crystal; space group; functional; result
GeIr3; I4/mcm, No. 140; DFT (PBEsol); "C33 499.2 GPa; C44 112.6 GPa; highest Γ-point phonon frequency of the simulation cell 292.3 1/cm; Poisson's ratio from the Hill-averaged bulk and shear moduli 0.324; polycrystalline P-wave velocity 5.005 km/s; polycrystalline shear wave velocity 2.554 km/s"
LiLu2NbO6; R3, No. 146; r2SCAN meta-GGA; "C33 83.15 GPa; C44 55.15 GPa; Poisson's ratio from the Hill-averaged bulk and shear moduli 0.208; polycrystalline P-wave velocity 4.646 km/s; polycrystalline shear wave velocity 2.821 km/s; Debye temperature Θ_D from the average sound velocity 398.5 K"